DFT results

## bare Ru(10-10) surface, reaction MoO2Cl2 → MoO2Cl* + Cl* at a full inhibitor layer of (dimethylamino)trimethylsilane (bound by SiMe3(NMe2) → SiC5H14N* + ½ H2; 2.2 per nm²), less one molecule per cell,, lateral cell area: 0.92 nm²
rev-vdW-DF2//r²SCAN+rVV10 results
remark: not checked against measurements; its electronic state is in doubt; r2SCAN+rVV10's magnetism here may be an artefact
ΔE‡ relative to the separated reactants: -3.72 eV
reaction energy before product desorption, relative to the separated reactants: -4.15 eV

## amorphous SiO2 with 4.1 OH per nm², reaction O-[C3H9Si]* + Si(OH)(OtBu)3 → O-Si(OtBu)3* + [C3H9Si]OH (Si(OH)(OtBu)3 = tris(tert-butoxy)(hydroxy)silane) at a full inhibitor layer of (dimethylamino)trimethylsilane (bound by SiMe3(NMe2) + H* → SiC3H9* + C2H7N; 2.8 per nm²), 1.45 nm² cell
ωB97M-V//r²SCAN+rVV10 results
remark: not checked against measurements; from a constrained structure, not a true saddle; one patch of a glass that a learned potential made; the slab has a lower form
ΔE‡ relative to the separated reactants: 2.52 eV
activation energy from the adsorbed state: 3.35 eV

## OH-terminated wz-CoO(0001), 5.7 bridge-bonded OH per nm², a model for cobalt's native oxide, reaction C2H5O* + H2O → EtOH + OH* at a full inhibitor layer of ethanol (bound by EtOH + OH* → C2H5O* + H2O; 5.7 per nm²), lateral cell area: 1.40 nm²
HSE06-D3(BJ)//r²SCAN+rVV10 results
remark: r2SCAN+rVV10 missed its lab check on layers' densities and losses; the reference surface relaxed to a lower form
ΔE‡ relative to the separated reactants: -0.16 eV
reaction energy before product desorption, relative to the separated reactants: -0.23 eV
reaction energy to the fully separated products, referenced to the separated reactants: 0.24 eV
product desorption energy: 0.47 eV

## amorphous HfO<sub>2</sub> with 6.7 OH/nm², reaction [C2H3O2]* + HfCp(OMe)3 → OMe* + [C2H3O2]Hf(C5H5)(OMe)2* (HfCp(OMe)3 = (cyclopentadienyl)trimethoxohafnium) at a full inhibitor layer of acetic acid (bound by AcOH + OH* → C2H3O2* + H2O; 6.7 per nm²), less one molecule per cell,, lateral cell area: 1.19 nm²
r²SCAN+rVV10 results
remark: not checked against measurements; a higher saddle may lie on the way; an unconfirmed saddle; one patch of a glass that a learned potential made
ΔE‡ relative to the separated reactants: 0.31 eV
activation energy from the adsorbed state: 1.21 eV